Simulation summary

crystal; space group; theory; mass density [g/cm3]; formation energy with respect to competing phases [meV/atom]; atomisation energy per atom [eV per atom]
RbGdS2; R-3m; PBE; 4.49; -175; 4.51